compound & symmetry & system & method & remark & result \\
\hline
GaAl3P4 & P-43m & Ta on Al's site, an ordered alloy, in the growth that favours it most, with chemical potentials relative to the elements of -1 eV for Ta and -0.44 eV for Al & r²SCAN with HSE06 band edges & the defect may not keep this charge in a larger cell; not checked against measurements & formation energy with Fermi level at valence band top (charge -2) 8.61 eV \\
W on Ga's site with added H near the interface of amorphous SiO2 on β-Ga2O3(-201) & - & 2.6 Å into the β-Ga2O3 from interface 1 & r²SCAN & one site in one model; includes a wider rearrangement of the stack; not checked against measurements & binding energy (positive if bound) relative to a free H atom (charge 0 before and after) 2.16 eV \\
hydroxylated anatase TiO2 (001) facet with 4.7 singly coordinated OH groups per nm² & - & Cl atom (bonded to Ti; accepting an H bond from O; one of 2 alike) of intact adsorbed TiCl4, adsorbate coverage of 0.78 per nm² & r²SCAN ΔSCF on r²SCAN+rVV10 geometries & its lab check passed, but had no case like this; the real surface's full reconstruction is left out; a bond of the surface opens & core-level Cl 2p3/2 binding energy (from the vacuum level of the adsorbate-free surface, calibrated to one measured line) 204.28 eV \\
gaseous Sb(tBu)Cl2⁻ & - & doublet, anion of: (tert-butyl)dichloroantimony & ωB97X-D3(BJ) & - & zero-point energy 3.353 eV \\
the gas-phase dissociative electron attachment e⁻ + GeCl3(SMe) → GeCl2(SMe) + Cl⁻ & - & - & CCSD(T)//ωB97X-D3(BJ) & not checked against measurements & thermochemical threshold energy at 0 K 0.32 eV \\
outward diffusion of N at the ferromagnetic Co(0001) surface & - & the most weakly bound atom of an adsorbed layer of 10.5 N atoms/nm² (5 per cell), with the others left on the surface, from its most stable site up to 2.15 Å deep to that on the surface & RPBE on rescaled rev-vdW-DF2 geometries & not checked against measurements; metastable, as a structure with another adatom moved lies lower; a lower route may have been missed & overall barrier (without zero-point energy) 0.86 eV \\
ferroelectric Pca2_1 HfO2(001) film sandwiched between Zr(0001) electrodes under short-circuit conditions & - & 8 cation planes thick, hcp Zr strained to fit the film, abrupt single-domain model, polarization counted from cubic fluorite, planes counted from the interface that the polarization points away from & r²SCAN+rVV10 & not checked against measurements; the electrode is strained by up to 7.1%; an electrode reconstructed & mean cation Bader charge in cation plane 7 2.64 e; mean cation Bader charge in cation plane 8 1.80 e \\
a-In-Zn-O (cation ratio In:Zn = 5:1) & - & O atom (bonded to 4 In; 3.38 Å from the defect) at an O vacancy (charge +2; the missing O was bonded to 4 In; nearest metals In at 2.3 Å, In at 2.7 Å, In at 2.7 Å, In at 2.8 Å and In at 3.4 Å) & r²SCAN & not checked against measurements; a learned potential made the glass; without the cell's charged background, about 0.2 eV higher per unit of positive charge; with the core hole its sign may differ & initial-state O 1s binding-energy shift (relative to its element's mean in the defect-free film) 0.22 eV; initial-state O 1s binding-energy shift (relative to the same atom without the defect) 0.04 eV \\
F⁻ attack on a Ge(OH)F2-SiH3 cluster representing SiGe with Ge–Si bond rupture in aqueous medium & - & with 3 extra explicit water molecules and 1 M etchant, via an associative route & B3LYP-D4/C-PCM & this method missed its lab check; ωB97M-V's barriers for Ge and SiGe are far above those from measured etch rates & Gibbs energy rise at 25 °C (between the two points that set ωB97M-V's barrier) 177.4 kJ/mol \\
a-In-Ga-O (cation ratio In:Ga = 1:1) & - & H atom (neighbours In at 1.84 Å (which has 5 O), In at 1.99 Å (5 O); nearest O at 2.46 and 2.52 Å) at an O vacancy holding one H (charge -1; as H on metal; the missing O was bonded to 1 In and 2 Ga; nearest metals Ga at 1.6 Å, Ga at 1.6 Å, In at 2.3 Å, In at 3.4 Å and Ga at 3.6 Å) & r²SCAN & such values missed their lab check, which had only other elements; a learned potential made the glass; metals trap two of the electrons, and in HSE06 such forms are almost never as stable as charge +1 & quadrupole coupling C_Q of ²H 0.042 MHz; field-gradient asymmetry η 0.51 \\
RhSi & Pnma & interstitial Ge (Ge_i) diffusion, lattice parameters b < a < c & RPBE on r²SCAN geometries & not checked against measurements & migration barrier (along [010]) 0.98 eV; migration barrier (within the (100) plane) 1.24 eV; migration barrier (in all three dimensions) 1.78 eV; solution energy at the highest saddle (against bulk Ge) 3.72 eV; energy of the true interstitial above the lowest form, where it takes a host atom's site 0.98 eV; migration barrier as a true interstitial, never resting on a host atom's site 0.73 eV \\
cassiterite (SnO2) & - & interstitial Mn (Mn_i) diffusion, path: the lowest for long-range travel along one line, charge +2 & r²SCAN & the supercell may bias an open shell's anisotropy; not checked against measurements & lowest principal value of the saddle's elastic dipole less the ground state's orientation average (positive if it expands the crystal) -0.8 eV; middle principal value of the saddle's elastic dipole less the ground state's orientation average (positive if it expands the crystal) -0.4 eV; highest principal value of the saddle's elastic dipole less the ground state's orientation average (positive if it expands the crystal) -0.4 eV \\
bare (0001)-oriented α-Al2O3 substrate & - & ordered monolayer of the phosphonic acid C7H9O3P (R-PO(OH)2 → RPO3H* + H*, R = benzyl, H* on a surface anion) & r²SCAN+rVV10 on rev-vdW-DF2 geometries & not checked against measurements; a small difference, which magnifies errors; at one density or more, protons moved, so the layer isn't quite the equation's product; at one density or more, the molecules pull a cation off the surface, and may etch it; at one density or more, includes a rearrangement of the surface & reaction energy per added molecule (on going from 3.41 to 5.11 per nm², negative if favourable) -2.7 eV \\
Si vacancy near the interface of nitrided SiO2 on Si0.75Ge0.25(110) strained to Si & - & 2.7 Å from interface 1 toward the Si0.75Ge0.25 interior, site neighbours 2 Ge + 2 Si, Fermi level at the valence-band edge of Si0.75Ge0.25, relative to elemental Si & HSE & one site in one model; not checked against measurements & formation energy (charge -1) 3.65 eV; formation energy (charge -2) 4.56 eV \\
SiC (polytype 4H, P63mc) with 7.6×10²⁰ cm⁻³ of Mg impurities at 1.56% occupancy of the Si sublattice & - & neutral dopant in a periodic supercell, quasi-cubic site with 4 C neighbors, undoped r2SCAN lattice parameters, 3m site symmetry, without SOC & LAK on r²SCAN geometries & not checked against measurements; another form is close in energy, and other methods may prefer it; the valence band edge is ill-defined & calculated mean energy of the minority-spin impurity band in the gap (above the valence band edge) 0.31 eV; calculated bottom of the minority-spin impurity band in the gap (above the valence band edge) 0.05 eV; calculated top of the minority-spin impurity band in the gap (above the valence band edge) 0.54 eV; filling of the minority-spin impurity band in the gap 33 %; share on Mg of the minority-spin impurity band in the gap 5 %; share on Mg's neighbors of the minority-spin impurity band in the gap 44 % \\
Si & - & In–Ni complex (In_Si–Ni_i), energetically preferred configuration in each charge state & DD-r²SCAN & - & relaxation volume (charge +1, Fermi level at the valence band top) 17.0 Å³; relaxation volume (charge +1, Fermi level at the conduction band bottom) 14.3 Å³; slope of the formation energy with tensile biaxial strain in the (001) plane (charge +1, Fermi level at the valence band top, minimum over orientations) -175 meV/%; slope of the formation energy with tensile biaxial strain in the (001) plane (charge +1, Fermi level at the valence band top, maximum over orientations) -49 meV/%; slope of the formation energy with tensile strain under uniaxial stress along [110] (charge +1, Fermi level at the valence band top, minimum over orientations) -111 meV/%; slope of the formation energy with tensile strain under uniaxial stress along [110] (charge +1, Fermi level at the valence band top, maximum over orientations) 65 meV/% \\
Ga2O3 & R-3c & corundum lattice, stretched along [2-1-10] with full lateral and shear relaxation & RPBE & - & true tensile stress (at 10.6% tensile strain) 17.6 GPa \\
germanium (100)-(2×1) surface with one OH group and one hydrogen atom per dimer and the groups lined up on one side of the row & - & band of the twist of CH2 bonded to C and N (mixed with the wag of CH2 bonded to C and N; the higher in wavenumber of 2 such; one mode per cell) at the reacting site after the step O-H* + Hf(NEtMe)4 → O-Hf(NEtMe)3* + HNEtMe, computational cell 1.3 nm² in area & r²SCAN+rVV10 & not checked against measurements; the product may have lower forms & infrared intensity (per cell, field normal to the surface) 7.4 km/mol \\
amorphous mixed oxide of indium, gallium and zinc in the atomic proportions 1:4:1 & - & In atom (bonded to 5 O at 2.03 to 2.18 Å), undefected host, quenched structure no. 6 & r²SCAN with semicore states & such values missed their lab check, which had only other elements; a learned potential made the glass & quadrupole coupling C_Q of ¹¹⁵In 146 MHz \\
polar orthorhombic (Pca21) ZrO2 with V on 3.12% of the cation sites and N on 1.56% of the anion sites & - & stress-free, one quasi-random Zr31VO63N cell, lowest unconstrained path found for polarization reversal in 32 formula units & r²SCAN+rVV10 & - & volume per cation site (at the transition state) 33.93 Å³; calculated band gap (at the transition state) 2.67 eV \\
pre-reaction complex of the gas-phase ligand exchange VOCl3 + AlI3 → VOCl2I + AlClI2 & - & spin singlet & ωB97X-D3(BJ) & - & entropy at 298 K and 1 bar relative to the separated reactants -161.4 J/(mol K); O-Al distance (additional bond between the two reactants) 1.96 Å; O-Al Mayer bond order (additional bond between the two reactants) 0.48; total Hirshfeld charge on the first reactant's atoms 0.23 e \\
a-In-Zn-O (cation ratio In:Zn = 2:1) & - & Zn atom (bonded to 5 O at 2.03 to 2.25 Å) (the higher in coupling of 2 such), undefected host, quenched structure no. 5 & r²SCAN with semicore states & such values missed their lab check; a learned potential made the glass & quadrupole coupling C_Q of ⁶⁷Zn 20.9 MHz \\
gaseous BMe2(CH2Ph) & - & name: (benzyl)dimethylborane & binary-encounter-Bethe (BEB) theory on Hartree-Fock orbitals with an ωB97M-V threshold & not checked against measurements & total electron-impact ionization cross section at 70 eV 22.8 Å²; total electron-impact ionization cross section at 100 eV 22.1 Å²; total electron-impact ionization cross section at 200 eV 17.4 Å²; total electron-impact ionization cross section at 500 eV 10.2 Å²; total electron-impact ionization cross section at 1000 eV 6.15 Å² \\
amorphous In-Ga oxide (In:Ga = 1:5) & - & O atom (bonded to 1 In and 2 Ga at 1.87 to 2.08 Å), defect-free, quenched sample 6 & r²SCAN with semicore states & such values missed their lab check; a learned potential made the glass & quadrupole coupling C_Q of ¹⁷O 4.74 MHz \\